Calculated properties

Ba₂TiSe₄ (P2₁/m) by r2SCAN+rVV10 (remark: without LO-TO splitting) → highest zone-center phonon 370 cm-1
CaZnOS (calcium zinc oxysulfide) (Cmc2₁) by r2SCAN (remark: without LO-TO splitting) → highest zone-center phonon 558 cm-1
Sm₃FeAlS₇ (P6₃) by r2SCAN (remark: without LO-TO splitting) → highest zone-center phonon 480 cm-1
SrGd2Al2O7 (I4/mmm) by r2SCAN (remark: without LO-TO splitting) → highest zone-center phonon 715 cm-1
Ba₄Ga₂Te₂S₅ (P4/mbm) by r2SCAN+rVV10 (remark: without LO-TO splitting) → highest zone-center phonon 375 cm-1
Mn2FeTaO6 (R3) by r2SCAN+U (remark: without LO-TO splitting) → highest zone-center phonon 780 cm-1
BiGaHfO₅ (C2/c) by r2SCAN (remark: has imaginary modes; without LO-TO splitting) → highest zone-center phonon 801 cm-1
Y₃Fe₂Ga₃O₁₂ garnet by r2SCAN+U (remark: without LO-TO splitting) → highest zone-center phonon 738 cm-1
BaSr2Fe2O6 (I4/mmm) by r2SCAN+U (remark: without LO-TO splitting) → highest zone-center phonon 663 cm-1
MgV2O4 (I41/a) by PBEsol+U (remark: without LO-TO splitting) → highest zone-center phonon 659 cm-1
LiBO₂ (lithium metaborate) (P2₁/c) by r2SCAN (remark: without LO-TO splitting) → highest zone-center phonon 1491 cm-1
Y₃Ga₃Cr₂O₁₂ (Ia3̄d) by r2SCAN+U (remark: without LO-TO splitting) → highest zone-center phonon 748 cm-1
Bi3InTe6 (R3m) by r2SCAN+rVV10 (remark: without LO-TO splitting) → highest zone-center phonon 153 cm-1
Sr₆AlIr₂O₁₂ (C2/m) by r2SCAN (remark: without LO-TO splitting) → highest zone-center phonon 799 cm-1
Ca2HfZrN4 (P2/m) by r2SCAN (remark: without LO-TO splitting) → highest zone-center phonon 631 cm-1
C₁₂H₆MnN₂O₄ (C2/c) by r2SCAN+rVV10 (remark: without LO-TO splitting) → highest zone-center phonon 3209 cm-1
scheelite gadolinium tantalate by r2SCAN (remark: without LO-TO splitting) → highest zone-center phonon 819 cm-1
InSb₃F₁₈ (P3̄c1) by r2SCAN+rVV10 (remark: without LO-TO splitting) → highest zone-center phonon 728 cm-1
Sr₃FeN₃ (P6₃/m) by r2SCAN (remark: without LO-TO splitting) → highest zone-center phonon 745 cm-1
BaCoRhO6 (P1) by r2SCAN+U (remark: without LO-TO splitting) → highest zone-center phonon 679 cm-1
Sr3Fe2MoO9 (P-3m1) by r2SCAN+U (remark: has imaginary modes; without LO-TO splitting) → highest zone-center phonon 826 cm-1
Ca₂ZnSbP (P2₁/m) by r2SCAN+rVV10 (remark: without LO-TO splitting) → highest zone-center phonon 382 cm-1
Ba2NiRuO6 (R-3m) by r2SCAN+U (remark: without LO-TO splitting) → highest zone-center phonon 691 cm-1
BaFeN₂ (Cmce) by r2SCAN (remark: without LO-TO splitting) → highest zone-center phonon 773 cm-1